Computed values

Q: What does GGA-PBE give for PdCd$_{2}$Al (space group Pm, #6) (remark: doubtful: it includes the strain energy of another functional's geometry)?
A: The formation energy from the elements is -0.2 eV/atom.

Task: estimate the SCAN result for Sr3As4 (space group Fdd2) (remark: doubtful: it includes the strain energy of another functional's geometry).
Answer: formation energy from the elements -1.1 eV/atom

Task: estimate the r²SCAN result for Ge11Si (space group P3m1) (remark: doubtful: it includes the strain energy of another functional's geometry).
Answer: formation energy from the elements 0.0 eV/atom

Q: What does GGA-PBE give for Y2Lu2S5O (space group C2)?
A: The formation energy from the elements is -2.2 eV/atom.

Task: estimate the PBE+D3(BJ) result for a sheet of ZrV2O6H2 (space group P-3m1) (1 layer).
Answer: formation energy from the elements -1.9 eV/atom

Task: estimate the r2SCAN+D4 result for ordered RbO$_{3}$I$_{0.5}$Br$_{0.5}$ (space group R3m, #160).
Answer: formation energy from the elements -0.9 eV/atom

Task: estimate the SevenNet-l3i5+D3(BJ) (machine-learned potential) result for Li$_{9}$Bi$_{2}$Sb (space group Immm, #71).
Answer: formation energy from the elements -0.6 eV/atom

Q: What does MACE-MPA-0 (machine-learned potential) give for Hg$_{3}$SSeBr$_{2}$ (space group C2, #5)?
A: The formation energy from the elements is -0.4 eV/atom.

Q: What does PBE+D3(BJ) give for Janus PtSSe?
A: The formation energy from the elements is -0.4 eV/atom.

Q: What does GGA-PBEsol give for YZnAsO (space group P4/nmm, #129) (remark: doubtful: it includes the strain energy of another functional's geometry)?
A: The formation energy from the elements is -1.9 eV/atom.

Task: estimate the GGA-PBEsol result for ordered HfGe$_{0.5}$Si$_{0.5}$O$_{4}$ (space group I$\bar{4}$, #82).
Answer: formation energy from the elements -2.9 eV/atom

Task: estimate the vdW-DF-C09 result for LaYScAlO$_{6}$ (space group R3, #146).
Answer: formation energy from the elements -3.7 eV/atom

Task: estimate the GGA-PBEsol result for rock salt yttrium antimonide (space group Fm$\bar{3}$m, #225).
Answer: formation energy from the elements -1.2 eV/atom
Experiment gives it a formation enthalpy of -53 kcal/mol, or -1.15 eV/atom (NaCl type).

Q: What does GGA-PBEsol give for In2Ga3PAs4 (space group I-4m2)?
A: The formation energy from the elements is -0.3 eV/atom.

Task: estimate the PET-OMAD-S (machine-learned potential) result for a nanosheet of 1T-titanium diselenide (1 monolayer) (remark: doubtful: it includes the strain energy of another functional's geometry).
Answer: formation energy from the elements -1.1 eV/atom

Task: estimate the PBE+D3 result for a nanosheet of BiSbTe$_{3}$ (space group R3m, #160) (1 monolayer) (remark: doubtful: it includes the strain energy of another functional's geometry).
Answer: formation energy from the elements -0.1 eV/atom

Q: What does PET-OMAD-S (machine-learned potential) give for HgMgZn$_{4}$S$_{4}$Se$_{2}$ (space group Cm, #8)?
A: The formation energy from the elements is -0.8 eV/atom.

Task: estimate the MACE-MPA-0 (machine-learned potential) result for α-quartz-type GaAsO4 (space group P3121).
Answer: formation energy from the elements -1.7 eV/atom
As measured, GaAsO4 (P3121) has a formation enthalpy of -240.6 kcal/mol (298 K).

Q: What does PBE+D3(BJ) give for BiSbS$_{3}$ (space group C2/m, #12)?
A: The formation energy from the elements is -0.4 eV/atom.

Task: estimate the GGA-PBE result for ordered Zn$_{0.25}$Cd$_{0.75}$Te$_{0.5}$Se$_{0.5}$ (space group Fmm2, #42).
Answer: formation energy from the elements -0.5 eV/atom

Task: estimate the MS2 result for a sheet of GaAlTe2 (space group P3m1) (1 layer) (remark: doubtful: it includes the strain energy of another functional's geometry).
Answer: formation energy from the elements -0.4 eV/atom

Task: estimate the rev-vdW-DF2 result for LaI$_{3}$ (lanthanum triiodide) (space group R$\bar{3}$, #148) (remark: doubtful: it includes the strain energy of another functional's geometry).
Answer: formation energy from the elements -1.8 eV/atom
As measured, LaI3 (Cmcm) has a formation enthalpy of -656.9 kJ/mol (298 K).

Task: estimate the PET-OMat-S (machine-learned potential) result for Hf$_{2}$CoNiPt$_{2}$Si$_{4}$ (space group Cm, #8).
Answer: formation energy from the elements -0.8 eV/atom

Task: estimate the PET-OMAD-S (machine-learned potential) result for ordered In$_{0.5}$Ga$_{0.5}$S$_{0.5}$Te$_{0.5}$ (space group C2, #5).
Answer: formation energy from the elements -0.3 eV/atom